## MnScGe in Pnma, (102) facet
DFT (r2SCAN) results
surface energy: 1.6 J/m²

## InNbRh2 in I4/mmm, (112) facet
r2SCAN+rVV10 results
surface energy: 1.9 J/m²

## Zr15TaO32 in I222, (111) surface
DFT (r2SCAN) results
surface energy: 1.3 J/m²

## Rh2SrO4 in Pmmn, (021) facet
DFT (r2SCAN) results
remark: may be polar
surface energy: 1.5 J/m²